{"compound": "ordered Ga0.75Al0.25Sb", "space_group": "C222_1", "system": "Ga(Sb)⁰ (next to 2 Al and 2 Ga), supercell of 32 atoms", "method": "DFT (PBEsol)", "remark": "doubtful: the moment doesn't fit the electron count, so bands are partly filled on this k-mesh", "theoretical highest occupied to lowest unoccupied eigenvalue gap [eV]": 0.000}
{"compound": "Cd4Hg2Se5Te", "space_group": "Cm", "system": "Te(Se)⁰ (site 5 of 5), supercell of 36 atoms", "method": "WC", "theoretical highest occupied to lowest unoccupied eigenvalue gap [eV]": 0.000}
{"compound": "K2CdSn", "space_group": "Cmcm", "method": "TM", "theoretical highest occupied to lowest unoccupied eigenvalue gap [eV]": 0.028}
{"compound": "In3Ga3P2As4", "space_group": "P3m1", "system": "V(Ga)⁰ (site 2 of 3), supercell of 48 atoms", "method": "DFT (PBEsol)", "remark": "doubtful: the moment doesn't fit the electron count, so bands are partly filled on this k-mesh", "theoretical highest occupied to lowest unoccupied eigenvalue gap [eV]": 0.000}
{"compound": "Hf4S5Se3", "space_group": "P3m1", "system": "Nb substituting for Hf (site 2 of 4), 1 in 12", "method": "HSE06+D3(BJ)", "theoretical highest occupied to lowest unoccupied eigenvalue gap [eV]": 0.000}
{"compound": "silver indium diselenide", "space_group": "R-3m", "system": "Mn(Ag), x_Mn = 25%", "method": "HSEsol", "remark": "doubtful: the moment doesn't fit the electron count, so bands are partly filled on this k-mesh", "theoretical highest occupied to lowest unoccupied eigenvalue gap [eV]": 0.000, "net μ_spin per cell [μB]": 5, "largest local spin magnetic moment μ_spin [μB]": 4.657}
{"compound": "ordered Mg0.5Cd0.5Te", "space_group": "R3m", "system": "Bi(Mg) (site 1 of 2), 1 out of 8", "method": "DFT (PBEsol)", "theoretical highest occupied to lowest unoccupied eigenvalue gap [eV]": 0.000}
{"compound": "HCuOF", "space_group": "P2_1/c", "system": "V(O)⁰, supercell of 32 atoms", "method": "r2SCAN+D4", "theoretical highest occupied to lowest unoccupied eigenvalue gap [eV]": 0.302}
{"compound": "Ga6P2As3Sb", "space_group": "Pmm2", "system": "In(Ga) (site 1 of 4), 1 out of 12", "method": "DFT (PBEsol)", "theoretical highest occupied to lowest unoccupied eigenvalue gap [eV]": 0.130}
{"compound": "InGa5As3Sb3", "space_group": "Pm", "method": "HSE06 hybrid DFT", "theoretical highest occupied to lowest unoccupied eigenvalue gap [eV]": 0.044}
{"compound": "GaPSe4", "space_group": "P-42c", "system": "Sn(Ga), 1 out of 4", "method": "evGW@r2SCAN", "theoretical highest occupied to lowest unoccupied eigenvalue gap [eV]": 1.065}
{"compound": "In7As5Sb2", "space_group": "I-4m2", "system": "V(In)⁰ (site 3 of 4), supercell of 28 atoms", "method": "HSE06 hybrid DFT", "theoretical highest occupied to lowest unoccupied eigenvalue gap [eV]": 0.000}